Relaxed structures from a DFT study of Al substituting for Hf at the (011) twin boundary in monoclinic HfO2

They can include metastable forms and reference structures, such as a clean host or a free molecule. Learned potentials proposed many of the starting structures, and made any amorphous part.

A periodic cell (108 Hf and 216 O atoms), relaxed in r2SCAN:
324
Lattice="9.3556 -7.3571 0 5.9847 7.3571 0 -0.0218 0.1695 32.8333" pbc="T T T"
Hf 9.83 -6.648 0.006
Hf 5.588 0.709 0.006
Hf 10.702 0.709 0.006
Hf 5.14 -2.513 0.188
Hf 10.253 -2.513 0.188
Hf 6.011 4.844 0.188
O 2.207 1.288 0.846
O 7.321 1.288 0.846
O 12.434 1.288 0.846
O 6.125 -1.019 1.224
O 11.238 -1.019 1.224
O 6.996 6.338 1.224
Hf 7.595 -4.431 1.497
Hf 3.353 2.926 1.497
Hf 8.467 2.926 1.497
O 3.521 -2.505 1.734
O 8.634 -2.505 1.734
O 4.392 4.852 1.734
O 8.731 -6.289 1.899
Hf 2.878 -0.473 1.885
Hf 7.991 -0.473 1.885
Hf 13.105 -0.473 1.885
O 4.489 1.068 1.899
O 9.603 1.068 1.899
O 5.819 -3.546 2.004
O 10.933 -3.546 2.004
O 6.69 3.811 2.004
O 1.804 0.291 3.448
O 6.918 0.291 3.448
O 12.031 0.291 3.448
O 8.229 -4.372 3.527
O 3.987 2.985 3.527
O 9.1 2.985 3.527
Hf 4.717 -2.879 3.593
Hf 9.83 -2.879 3.593
Hf 5.588 4.479 3.593
O 4.051 -0.842 3.685
O 9.164 -0.842 3.685
O 14.278 -0.842 3.685
Hf 9.37 -6.24 3.955
Hf 5.128 1.117 3.955
Hf 10.242 1.118 3.955
O 6.458 -2.289 4.502
O 11.572 -2.289 4.502
O 7.33 5.068 4.502
O 10.515 -4.645 4.568
O 6.272 2.713 4.568
O 11.386 2.712 4.568
Hf 2.482 -0.717 5.198
Hf 7.595 -0.717 5.198
Hf 12.708 -0.717 5.197
O 3.562 1.224 5.447
O 8.676 1.224 5.448
O 13.789 1.224 5.448
Hf 7.167 -4.088 5.462
Hf 2.925 3.269 5.461
Hf 8.039 3.269 5.462
O 3.621 -2.604 5.571
O 8.734 -2.604 5.571
O 4.492 4.754 5.571
O 0.72 0.169 5.757
O 5.833 0.169 5.757
O 10.947 0.169 5.757
O 6.029 -3.447 7.038
O 11.142 -3.447 7.037
O 6.9 3.91 7.037
O 3.128 -0.674 7.223
O 8.241 -0.675 7.223
O 13.355 -0.675 7.223
Hf 8.937 -6.547 7.333
O 8.3 -4.502 7.347
Hf 4.695 0.81 7.333
Hf 9.808 0.81 7.333
O 4.057 2.855 7.346
O 9.171 2.855 7.347
Hf 4.267 -2.561 7.597
Hf 9.381 -2.561 7.596
Hf 5.138 4.796 7.596
O 1.347 1.367 8.226
O 6.461 1.367 8.226
O 11.575 1.367 8.226
O 5.404 -0.989 8.292
O 10.517 -0.989 8.292
O 6.275 6.368 8.292
Hf 6.734 -4.396 8.839
Hf 2.492 2.962 8.839
Hf 7.605 2.962 8.84
O 7.812 -2.436 9.109
O 12.925 -2.436 9.109
O 8.683 4.921 9.109
Hf 2.032 -0.4 9.2
Hf 7.145 -0.399 9.201
Hf 12.259 -0.399 9.201
O 4.944 -3.569 9.346
O 10.058 -3.569 9.346
O 3.633 1.094 9.267
O 8.747 1.094 9.267
O 13.86 1.094 9.267
O 5.815 3.788 9.346
O 0.93 0.268 10.79
O 6.043 0.269 10.79
O 11.157 0.269 10.79
O 7.373 -4.346 10.895
Hf 3.871 -2.805 10.909
Hf 8.985 -2.805 10.909
O 3.131 3.011 10.895
O 8.244 3.011 10.895
Hf 4.742 4.552 10.908
O 3.228 -0.773 11.06
O 8.342 -0.772 11.06
O 13.455 -0.772 11.06
Hf 8.509 -6.204 11.297
Hf 4.267 1.153 11.297
Hf 9.38 1.153 11.297
O 5.738 -2.259 11.569
O 10.852 -2.258 11.569
O 6.609 5.098 11.57
O 9.655 -4.565 11.948
O 5.412 2.791 11.947
O 10.526 2.792 11.948
Hf 1.609 -0.765 12.605
Hf 6.722 -0.765 12.606
Hf 11.836 -0.764 12.606
Hf 6.274 -3.987 12.787
Hf 11.388 -3.987 12.788
O 8.018 -2.58 12.832
O 13.131 -2.58 12.833
O 2.722 1.262 12.809
O 7.835 1.261 12.81
O 12.949 1.261 12.81
Hf 7.144 3.37 12.789
O 8.888 4.777 12.833
O 9.341 -7.032 13.15
O 5.099 0.324 13.15
O 10.213 0.324 13.15
O 5.645 -2.258 14.035
O 10.758 -2.258 14.036
O 6.516 5.102 14.035
Hf 8.215 -6.251 14.588
O 7.407 -4.332 14.593
Hf 3.972 1.106 14.587
Hf 9.086 1.106 14.588
O 3.165 3.025 14.593
O 8.278 3.025 14.593
Hf 3.77 -2.692 14.656
Hf 8.883 -2.692 14.656
O 2.761 -0.692 14.684
O 7.875 -0.692 14.684
O 12.988 -0.692 14.684
Hf 4.641 4.666 14.657
O 9.9 -4.559 14.822
O 5.66 2.8 14.819
O 10.771 2.799 14.822
O 9.353 -7.065 16.063
O 5.112 0.293 16.063
O 10.225 0.292 16.063
Hf 6.181 -4.188 16.34
Hf 11.295 -4.188 16.34
Hf 7.053 3.169 16.34
O 7.72 -2.678 16.421
O 12.834 -2.678 16.421
O 8.592 4.679 16.421
O 2.717 1.204 16.476
O 7.831 1.204 16.476
O 12.944 1.204 16.476
Hf 1.628 -0.775 16.579
Hf 6.742 -0.776 16.579
Hf 11.855 -0.775 16.579
O 5.229 -2.358 16.795
O 10.343 -2.358 16.796
O 6.101 4.999 16.795
O 9.725 -4.742 17.575
O 5.482 2.616 17.574
O 10.596 2.616 17.575
Hf 8.507 -6.308 17.93
Hf 4.265 1.049 17.93
Hf 9.378 1.049 17.93
O 3.153 -0.845 18.137
O 8.267 -0.845 18.137
O 13.38 -0.845 18.137
Hf 8.894 -2.897 18.243
Hf 4.652 4.46 18.242
Hf 9.766 4.46 18.243
O 7.338 -4.341 18.348
O 3.096 3.016 18.348
O 8.209 3.016 18.348
O 0.781 -0.119 18.443
O 5.895 -0.118 18.442
O 11.009 -0.118 18.443
O 5.08 -3.239 19.769
O 10.194 -3.239 19.769
O 5.952 4.118 19.769
O 3.592 1.049 19.943
O 8.705 1.049 19.943
O 13.819 1.049 19.943
Hf 2.019 -0.406 20.03
Hf 7.133 -0.406 20.03
Hf 12.246 -0.406 20.03
O 7.809 -2.421 20.136
O 12.922 -2.421 20.135
O 8.681 4.936 20.136
Hf 6.694 -4.379 20.353
Hf 2.452 2.978 20.353
Hf 7.565 2.978 20.353
O 1.211 1.429 20.753
O 6.324 1.429 20.753
O 11.438 1.429 20.753
O 5.493 -0.944 21.155
O 10.607 -0.944 21.155
O 6.365 6.413 21.156
Hf 4.263 -2.491 21.593
Hf 9.376 -2.491 21.593
Hf 5.134 4.866 21.593
O 8.268 -4.451 21.812
O 4.026 2.906 21.812
O 9.139 2.906 21.812
Hf 8.934 -6.478 21.898
Hf 4.692 0.88 21.898
Hf 9.806 0.88 21.898
O 3.131 -0.578 22.007
O 8.244 -0.578 22.007
O 13.358 -0.578 22.007
O 5.901 -3.595 22.176
O 11.014 -3.595 22.176
O 6.772 3.762 22.176
O 0.826 0.487 23.451
O 5.939 0.487 23.451
O 11.053 0.487 23.451
O 3.596 -2.531 23.62
O 8.709 -2.53 23.62
O 4.467 4.827 23.62
Hf 7.148 -3.988 23.729
Hf 2.906 3.369 23.729
Hf 8.019 3.369 23.729
O 7.815 -6.015 23.815
O 3.572 1.343 23.815
O 8.686 1.343 23.815
Hf 2.464 -0.617 24.034
Hf 7.577 -0.617 24.034
Hf 12.691 -0.617 24.034
O 6.347 -2.164 24.472
O 11.46 -2.164 24.472
O 7.218 5.193 24.472
O 10.629 -4.537 24.874
O 6.387 2.82 24.874
O 11.501 2.82 24.874
Hf 9.388 -6.086 25.274
Hf 5.146 1.271 25.274
Hf 10.259 1.271 25.274
O 4.031 -0.687 25.491
O 9.145 -0.687 25.492
O 14.258 -0.687 25.492
Hf 4.707 -2.703 25.597
Hf 9.821 -2.703 25.597
Hf 5.579 4.654 25.597
O 8.248 -4.158 25.684
O 4.006 3.2 25.684
O 9.12 3.2 25.684
O 1.647 0.131 25.858
O 6.76 0.131 25.858
O 11.874 0.131 25.858
O 5.945 -2.99 27.185
O 11.059 -2.99 27.185
O 6.816 4.367 27.185
O 8.745 -6.125 27.28
O 4.503 1.232 27.279
O 9.616 1.232 27.28
Hf 2.946 -0.211 27.384
Hf 8.059 -0.211 27.384
Hf 13.173 -0.211 27.384
O 3.573 -2.263 27.49
O 8.687 -2.263 27.49
O 4.445 5.094 27.49
Hf 7.575 -4.157 27.697
Hf 3.333 3.2 27.697
Hf 8.447 3.2 27.697
O 2.116 1.633 28.053
O 7.229 1.633 28.053
O 12.342 1.633 28.053
O 1.497 -0.75 28.831
O 6.61 -0.75 28.831
O 11.724 -0.75 28.831
Hf 5.099 -2.333 29.048
Hf 10.212 -2.333 29.048
Hf 5.97 5.024 29.048
O 9.123 -4.312 29.151
O 4.119 -0.43 29.206
O 9.233 -0.43 29.206
O 14.346 -0.43 29.206
O 4.881 3.045 29.151
O 9.994 3.045 29.151
Hf 9.901 -6.278 29.287
Hf 5.659 1.079 29.287
Hf 10.772 1.079 29.287
O 6.729 -3.4 29.564
O 11.842 -3.4 29.564
O 7.6 3.957 29.564
O 1.94 1.45 30.807
O 7.053 1.45 30.807
O 12.166 1.45 30.807
O 3.966 -2.417 30.943
O 9.08 -2.417 30.943
O 4.837 4.94 30.943
O 8.675 -6.133 31.035
Hf 7.868 -4.214 31.04
Hf 2.957 -0.416 30.971
Hf 8.071 -0.416 30.971
Hf 13.184 -0.416 30.971
O 4.433 1.224 31.035
O 9.547 1.224 31.035
Hf 3.626 3.143 31.04
Hf 8.74 3.143 31.04
O 6.196 -0.851 31.591
O 11.309 -0.851 31.591
O 7.067 6.507 31.591
O 6.741 -3.433 32.477
O 11.855 -3.433 32.477
O 7.613 3.925 32.477
O 9.119 -4.37 32.818
O 3.823 -0.528 32.795
O 8.937 -0.528 32.795
O 14.05 -0.528 32.795
O 4.877 2.987 32.818
O 9.99 2.987 32.818
